First-principles data

Al₂BiLaO₆ [P4/nbm]; r2SCAN0 (remark: doubtful: it includes the strain energy of another functional's geometry); energy relative to the I4̄2m ordering: 5.563 meV per atom